{"compound": "α-Al2O3", "space_group": "R-3c", "system": "Cu on Al's site, charge -1, spin 1/2, about C1 symmetry, nucleus: Al with 6 O at 1.84 to 1.98 Å, 3.54 Å from the atom with the most spin", "method": "HSE06", "remark": "the isotropic part lacks core polarization", "principal ²⁷Al hyperfine value (smallest in size) [MHz]": 1.72, "principal ²⁷Al hyperfine value (middle in size) [MHz]": 2.07, "principal ²⁷Al hyperfine value (largest in size) [MHz]": 4.13}
{"compound": "AlN", "system": "vacancy–O complex (V_Al–O_N), charge +1, spin 3/2, about Cs symmetry, nucleus: Al with 4 N at 1.87 to 1.89 Å, 1.89 Å from the atom with the most spin", "method": "HSE06", "remark": "a state with opposed spins is lower; the ground state is unsure; the isotropic part lacks core polarization", "principal ²⁷Al hyperfine value (smallest in size) [MHz]": -8.96, "principal ²⁷Al hyperfine value (middle in size) [MHz]": -9.98, "principal ²⁷Al hyperfine value (largest in size) [MHz]": -10.1}